tungstia (Cmcm, no. 63), +3.6% uniaxial strain along [001], other dimensions held / r²SCAN (remark: doubtful) / directionally averaged hole effective mass (harmonic mean): 1.683 m0
CsKGe2Br6 (Pm, no. 6), -2% uniaxial strain along [100] / rev-vdW-DF2 (remark: doubtful) / directionally averaged hole effective mass (harmonic mean): 2.244 m0
Li4BaSe2I2 (P4/mmm, no. 123) / GGA-PBEsol / directionally averaged hole effective mass (harmonic mean): 0.715 m0 / Voigt–Reuss–Hill shear modulus: 9.59 GPa / Young's modulus (Voigt–Reuss–Hill average): 25.31 GPa / C11: 45.01 GPa / C12: 22.10 GPa
defect chalcopyrite cadmium selenogallate (I-4, no. 82) / r²SCAN / directionally averaged hole effective mass (harmonic mean): 0.390 m0
ordered Hf0.5Zr0.5S2 (P-3m1, no. 164), +2.4% biaxial strain in the (0001) plane, other dimensions held / PBE+D3(BJ) / directionally averaged hole effective mass (harmonic mean): 0.719 m0 / E(ε) − E(0): 12.15 meV per atom / average of the two in-plane principal stresses (tension taken as positive): 3.691 GPa
Ga3B3N5As (Cm, no. 8) / GGA-PBEsol (remark: doubtful) / directionally averaged hole effective mass (harmonic mean): 0.390 m0
BaSrHfZrO6 (R-3m, no. 166), +2% uniaxial strain along [1-100], other dimensions held / GGA-PBEsol (remark: doubtful) / directionally averaged hole effective mass (harmonic mean): 1.204 m0
In2YAlN4 (P3m1, no. 156) / GGA-PBE / directionally averaged hole effective mass (harmonic mean): 0.338 m0 / Voigt–Reuss–Hill shear modulus: 44.15 GPa / Young's modulus (Voigt–Reuss–Hill average): 118.7 GPa / C11: 196.3 GPa / C12: 89.28 GPa
zinc-blende boron nitride / MS2 / directionally averaged hole effective mass (harmonic mean): 0.522 m0
beta-quartz silicon(IV) oxide, -1.6% biaxial strain in the (0001) plane / r²SCAN (remark: doubtful) / directionally averaged hole effective mass (harmonic mean): 2.228 m0
Y3Sc2Ga3N8 (Cm, no. 8) / LDA (remark: doubtful) / directionally averaged hole effective mass (harmonic mean): 1.683 m0
ordered Al0.75In0.25N (Pm-3m, no. 221), at 6 GPa / r²SCAN (remark: doubtful) / directionally averaged hole effective mass (harmonic mean): 0.413 m0
PbTiO2S (P4/mmm, no. 123) / GGA-PBE (remark: doubtful: the gap is so narrow that the bands may be inverted) / directionally averaged hole effective mass (harmonic mean): 0.153 m0
Sc2Ge2Se5 (P-3m1, no. 164) / GGA-PBEsol / directionally averaged hole effective mass (harmonic mean): 0.629 m0
KLaTi2O6 (Amm2, no. 38) / PBE+U (remark: doubtful) / directionally averaged hole effective mass (harmonic mean): 1.253 m0
CdZn2S2Se (Imm2, no. 44) / GLLB-SC / directionally averaged hole effective mass (harmonic mean): 0.415 m0